With DFT-r2SCAN, we obtain for orthorhombic Zr<sub>3</sub>B<sub>4</sub> in Immm an absorption cross section per unit volume of a small sphere in water from 400 to 700 nm of 13 μm²/μm³ and an absorption cross section per unit volume of a small sphere in water from 700 to 1350 nm of 6.8 μm²/μm³.

With DFT-r2SCAN, we obtain for orthorhombic Ca<sub>2</sub>AuGa in Amm2 an absorption cross section per unit volume of a small sphere in water from 400 to 700 nm of 39 μm²/μm³ and an absorption cross section per unit volume of a small sphere in water from 700 to 1350 nm of 6.0 μm²/μm³.

Calculations on Hf12InAl3 in P4/mmm with DFT-r2SCAN yield an absorption cross section per unit volume of a small sphere in water from 400 to 700 nm of 14 μm²/μm³ and an absorption cross section per unit volume of a small sphere in water from 700 to 1350 nm of 4.1 μm²/μm³.

With DFT-r2SCAN, we obtain for ScZrCo2 in Fm-3m an absorption cross section per unit volume of a small sphere in water from 400 to 700 nm of 10 μm²/μm³ and an absorption cross section per unit volume of a small sphere in water from 700 to 1350 nm of 7.5 μm²/μm³.

Calculations on hexagonal close-packed Ir with DFT-r2SCAN yield an absorption cross section per unit volume of a small sphere in water from 400 to 700 nm of 8.0 μm²/μm³ and an absorption cross section per unit volume of a small sphere in water from 700 to 1350 nm of 2.6 μm²/μm³.

With DFT-r2SCAN, we obtain for trigonal La<sub>2</sub>Au<sub>2</sub>SnSi in P3m1 an absorption cross section per unit volume of a small sphere in water from 400 to 700 nm of 17 μm²/μm³ and an absorption cross section per unit volume of a small sphere in water from 700 to 1350 nm of 4.7 μm²/μm³.

Calculations on Mg3ZnBi in P21/m with DFT-r2SCAN yield an absorption cross section per unit volume of a small sphere in water from 400 to 700 nm of 11 μm²/μm³ and an absorption cross section per unit volume of a small sphere in water from 700 to 1350 nm of 4.2 μm²/μm³.

Calculations on orthorhombic Pr<sub>3</sub>NiGa<sub>10</sub> in Pmmm with DFT-r2SCAN yield an absorption cross section per unit volume of a small sphere in water from 400 to 700 nm of 11 μm²/μm³ and an absorption cross section per unit volume of a small sphere in water from 700 to 1350 nm of 4.2 μm²/μm³.

Calculations on PdPtAuSn in I-4m2 with DFT-r2SCAN yield an absorption cross section per unit volume of a small sphere in water from 400 to 700 nm of 19 μm²/μm³ and an absorption cross section per unit volume of a small sphere in water from 700 to 1350 nm of 7.3 μm²/μm³.

Calculations on CrB-type SrSi with DFT-r2SCAN yield an absorption cross section per unit volume of a small sphere in water from 400 to 700 nm of 10 μm²/μm³ and an absorption cross section per unit volume of a small sphere in water from 700 to 1350 nm of 6.8 μm²/μm³.

With DFT-r2SCAN, we obtain for tetragonal CaIr<sub>2</sub>ZnSi in P4/nmm an absorption cross section per unit volume of a small sphere in water from 400 to 700 nm of 16 μm²/μm³ and an absorption cross section per unit volume of a small sphere in water from 700 to 1350 nm of 4.3 μm²/μm³.

Calculations on orthorhombic Zr<sub>2</sub>PdN in Cmcm with DFT-r2SCAN yield an absorption cross section per unit volume of a small sphere in water from 400 to 700 nm of 17 μm²/μm³ and an absorption cross section per unit volume of a small sphere in water from 700 to 1350 nm of 5.4 μm²/μm³.

Calculations on tetragonal La<sub>2</sub>Ag<sub>4</sub>Ga<sub>3</sub>Sn in P-4m2 with DFT-r2SCAN yield an absorption cross section per unit volume of a small sphere in water from 400 to 700 nm of 21 μm²/μm³ and an absorption cross section per unit volume of a small sphere in water from 700 to 1350 nm of 6.1 μm²/μm³.

Calculations on rhombohedral PuZnPN in R-3m with DFT-r2SCAN yield an absorption cross section per unit volume of a small sphere in water from 400 to 700 nm of 10 μm²/μm³ and an absorption cross section per unit volume of a small sphere in water from 700 to 1350 nm of 7.3 μm²/μm³.

With DFT-r2SCAN, we obtain for monoclinic CaYIr in C2/m an absorption cross section per unit volume of a small sphere in water from 400 to 700 nm of 18 μm²/μm³ and an absorption cross section per unit volume of a small sphere in water from 700 to 1350 nm of 6.1 μm²/μm³.

Calculations on orthorhombic Sr<sub>4</sub>Pd<sub>5</sub>P<sub>5</sub> in Cmcm with DFT-r2SCAN yield an absorption cross section per unit volume of a small sphere in water from 400 to 700 nm of 21 μm²/μm³ and an absorption cross section per unit volume of a small sphere in water from 700 to 1350 nm of 9.4 μm²/μm³.

Calculations on orthorhombic Hf<sub>3</sub>NbB<sub>4</sub> in Amm2 with DFT-r2SCAN yield an absorption cross section per unit volume of a small sphere in water from 400 to 700 nm of 14 μm²/μm³ and an absorption cross section per unit volume of a small sphere in water from 700 to 1350 nm of 5.5 μm²/μm³.

Calculations on rhombohedral Sc<sub>4</sub>Cu<sub>3</sub>In in R-3m with DFT-r2SCAN yield an absorption cross section per unit volume of a small sphere in water from 400 to 700 nm of 20 μm²/μm³ and an absorption cross section per unit volume of a small sphere in water from 700 to 1350 nm of 11 μm²/μm³.

Calculations on V3Te4 in C2/m with DFT-r2SCAN yield an absorption cross section per unit volume of a small sphere in water from 400 to 700 nm of 10 μm²/μm³ and an absorption cross section per unit volume of a small sphere in water from 700 to 1350 nm of 5.6 μm²/μm³.

Calculations on VFeZn in I4mm with DFT-r2SCAN yield an absorption cross section per unit volume of a small sphere in water from 400 to 700 nm of 12 μm²/μm³ and an absorption cross section per unit volume of a small sphere in water from 700 to 1350 nm of 3.7 μm²/μm³.

Calculations on rhombohedral Sc<sub>4</sub>NiRh<sub>2</sub>Ga in R-3m with DFT-r2SCAN yield an absorption cross section per unit volume of a small sphere in water from 400 to 700 nm of 20 μm²/μm³ and an absorption cross section per unit volume of a small sphere in water from 700 to 1350 nm of 8.1 μm²/μm³.

Calculations on BaMg6Ga4 in P-6m2 with DFT-r2SCAN yield an absorption cross section per unit volume of a small sphere in water from 400 to 700 nm of 9.7 μm²/μm³ and an absorption cross section per unit volume of a small sphere in water from 700 to 1350 nm of 4.0 μm²/μm³.

With DFT-r2SCAN, we obtain for orthorhombic Sc<sub>3</sub>Mg<sub>2</sub>Ru in Cmmm an absorption cross section per unit volume of a small sphere in water from 400 to 700 nm of 18 μm²/μm³ and an absorption cross section per unit volume of a small sphere in water from 700 to 1350 nm of 5.8 μm²/μm³.

Calculations on MoSi2-type TaNi<sub>2</sub> with DFT-r2SCAN yield an absorption cross section per unit volume of a small sphere in water from 400 to 700 nm of 5.7 μm²/μm³ and an absorption cross section per unit volume of a small sphere in water from 700 to 1350 nm of 3.8 μm²/μm³.